Calculated properties

* ZnBe₂N₂ [R3̄m]: DFT (r2SCAN) net magnetization 0.00 μ_B/atom
* Ca₃WInAs₅ [Pm]: DFT (r2SCAN) net magnetization 0.00 μ_B/atom
* Ti₃Cr₃GaGe₂ [P6̄2m]: DFT (r2SCAN) net magnetization 0.52 μ_B/atom
* LaMoN₃ [C2/c]: DFT (r2SCAN) net magnetization 0.00 μ_B/atom
* Ge₃MoO₆ [P3̄1c]: r2SCAN+U net magnetization 0.00 μ_B/atom
* Ba₂SrGe₂ [Pnma]: DFT (r2SCAN) net magnetization 0.00 μ_B/atom
* Pt₂Si₃ [P6₃/mmc]: DFT (r2SCAN) net magnetization 0.00 μ_B/atom
* Ba₃Sc₄O₉ [P6₃/m]: DFT (r2SCAN) net magnetization 0.00 μ_B/atom
* Ta₂Ni₈Cu₂Zn₅Al₃ [P6̄m2]: DFT (r2SCAN) net magnetization 0.00 μ_B/atom
* RhTaMoO₇ [P2₁/c]: r2SCAN+rVV10 net magnetization 0.00 μ_B/atom
* NaYAu2As2 [Pnnm]: r2SCAN+rVV10 net magnetization 0.00 μ_B/atom
* Sb₂TeSe₂ [R3̄m]: vdW-DF-cx net magnetization 0.00 μ_B/atom
* Sc₃Ni₅Cu₇Cd₃ [P3m1]: r2SCAN+rVV10 net magnetization 0.00 μ_B/atom
* Nb₃Rh₂As₂ [Pbam]: r2SCAN+rVV10 net magnetization 0.00 μ_B/atom
* Ac3BiTe3 [R3c]: r2SCAN+rVV10 net magnetization 0.00 μ_B/atom
* SrGa₂O₃S [R3̄]: r2SCANh net magnetization 0.00 μ_B/atom